Computed values

When the (101) surface of Y2ScIn2 (space group P4/mbm) (7.6 Å film) is calculated with DFT-PBEsol, the density of states within about 0.2 eV of the Fermi energy is 1.335 states/eV per atom.
When the (110) surface of Nb2IrPd (space group P4/mmm) (6.0 Å film) is calculated with DFT (LDA), the density of states within about 0.2 eV of the Fermi energy is 0.893 states/eV per atom.
When a (100) slab of YbNi₂P₂ (space group I4/mmm, tetragonal) (thickness t = 11.5 Å) is calculated with DFT-PBEsol (remark: doubtful), the density of states within about 0.2 eV of the Fermi energy is 1.123 states/eV per atom.
When a (100) slab of FePd₆Zn₅ (space group C2/m, monoclinic) (thickness t = 13.0 Å) is calculated with DFT-r2SCAN, the density of states within about 0.2 eV of the Fermi energy is 0.381 states/eV per atom, the near-EF spin polarization is -31.55 % and the largest atomic spin magnetic moment is 3.386 Bohr magnetons.
We ran DFT-r2SCAN on a (001) slab of Nb₂Ru (space group I4/mmm, tetragonal) (thickness t = 4.8 Å) and found that its density of states within about 0.2 eV of the Fermi energy is 1.302 states/eV per atom.
We ran rMS-RPBEl on a (001) slab of In₈Sn (space group I4/mmm, tetragonal) (thickness t = 7.5 Å) (remark: doubtful) and found that its density of states within about 0.2 eV of the Fermi energy is 0.421 states/eV per atom.
When the (110) surface of RhCu4Al5 (space group P4/m) (4.6 Å film) is calculated with DFT-r2SCAN, the density of states within about 0.2 eV of the Fermi energy is 0.449 states/eV per atom.
When the (101) surface of TiAu2 (space group I4/mmm) (15.8 Å film) is calculated with r2SCAN+D3(BJ)-ATM, the density of states within about 0.2 eV of the Fermi energy is 0.581 states/eV per atom, the near-EF spin polarization is 18.15 % and the largest atomic spin magnetic moment is 0.641 Bohr magnetons.
When the (110) surface of Fe3Al5 (space group P4/mmm) (10.4 Å film) is calculated with DFT-PBEsol, the density of states within about 0.2 eV of the Fermi energy is 0.635 states/eV per atom, the near-EF spin polarization is -50.00 % and the largest atomic spin magnetic moment is 1.806 Bohr magnetons.
When a (010) slab of Au₆Ag₂Ge (space group Cmmm, orthorhombic) (thickness t = 21.1 Å) is calculated with DFT-HSE06, the density of states within about 0.2 eV of the Fermi energy is 0.269 states/eV per atom.
When a (101̄0) slab of Sc₂Zn₃Al (space group P6₃/mmc, hexagonal) (thickness t = 13.6 Å) is calculated with MS-B86bl, the density of states within about 0.2 eV of the Fermi energy is 0.853 states/eV per atom.
When a sheet of ZrSnSe4 (space group P2/m) (1 layer) is calculated with r2SCAN+D3(BJ), the density of states within about 0.2 eV of the Fermi energy is 0.141 states/eV per atom.
When Ti2TaCu6 (space group P6/mmm) is calculated with HISS, the density of states within about 0.2 eV of the Fermi energy is 0.367 states/eV per atom.
We ran r2SCAN+SOC on a (101) slab of Ta₃WRu₂ (space group P4/mmm, tetragonal) (thickness t = 12.0 Å) and found that its density of states within about 0.2 eV of the Fermi energy is 0.719 states/eV per atom.
When the (100) surface of TiPd2Sn (space group I4/mmm) (8.5 Å film) is calculated with r2SCAN+D3(BJ)-ATM, the density of states within about 0.2 eV of the Fermi energy is 0.975 states/eV per atom.
We ran DFT-r2SCAN on a (110) slab of CoNiZnGe (space group F4̄3m, cubic) (thickness t = 4.0 Å) and found that its density of states within about 0.2 eV of the Fermi energy is 0.435 states/eV per atom, its near-EF spin polarization is -15.03 % and its largest atomic spin magnetic moment is 1.759 Bohr magnetons.